Calculated properties

Within WC, Co₂CuVZr₂ in C2/m (remark: doubtful: it includes the strain energy of another functional's geometry) is found to have an excess enthalpy over a mechanical mixture of R3̄m Zr₂VCo₃ and R3̄m Zr₂VCu₃ of 20.04 meV atom⁻¹.